[DFT-r2SCAN] Ir3NiSi2 (P-4m2): DOS near E_F (about ±0.2 eV) = 0.535 states/eV per atom, free-carrier plasma energy averaged over all directions = 7.004 eV, Drude ħω_p (ab-plane component) = 7.176 eV, intraband plasma energy for polarisation parallel to the c axis = 6.648 eV, bulk resistivity × MFP, directional mean = 7.856 10⁻¹⁶ Ω m², ρ_0λ within the basal plane = 7.491 10⁻¹⁶ Ω m²
[DFT-HSE06] TaVMoRh (F-43m): DOS near E_F (about ±0.2 eV) = 0.881 states/eV per atom, avg. Fermi velocity v_F = 3.038 10⁵ m/s
[SG4] RhCu5 (P4/mmm), constrained to the AuCu5 lattice: DOS near E_F (about ±0.2 eV) = 0.725 states/eV per atom
[DFT-r2SCAN] Ta5Mo (P4/mmm): DOS near E_F (about ±0.2 eV) = 1.080 states/eV per atom
[BEEF-vdW] Ti4CN3 (P2/m): DOS near E_F (about ±0.2 eV) = 0.367 states/eV per atom
[r2SCAN+SOC] Mo5W4 (P-3m1): DOS near E_F (about ±0.2 eV) = 0.487 states/eV per atom
[DFT-PBEsol] TiCrNiAl (F-43m), +1.2% uniaxial strain along [001]: DOS near E_F (about ±0.2 eV) = 1.463 states/eV per atom, avg. Fermi velocity v_F = 1.228 10⁵ m/s, spin polarisation of the electronic states near the Fermi level = -77.80 %, maximum site-projected spin moment = 1.036 Bohr magnetons, strain energy E_s = 0.338 meV per atom, tension-positive uniaxial stress = 0.799 GPa
[r2SCAN+D3(BJ)] SiSTe (R-3m), +0.75% isotropic strain within the (0001) plane: DOS near E_F (about ±0.2 eV) = 0.320 states/eV per atom, strain energy E_s = 1.298 meV per atom, mean in-plane stress σ_∥ (positive = tensile) = 1.262 GPa
[DFT-PBEsol] HfWZn4 (F-43m): DOS near E_F (about ±0.2 eV) = 0.447 states/eV per atom
[r2SCAN+rVV10] Sc3S2 (R-3m): DOS near E_F (about ±0.2 eV) = 0.847 states/eV per atom
[DFT-HSE06] HgAuBi2As2 (Pm) (remark: doubtful: this method may have relaxed the cell to another structure than the given one): DOS near E_F (about ±0.2 eV) = 0.277 states/eV per atom
[DFT-HSE06] ReNiPdSe6 (P312), constrained to the MnNiPdSe6 lattice: DOS near E_F (about ±0.2 eV) = 0.608 states/eV per atom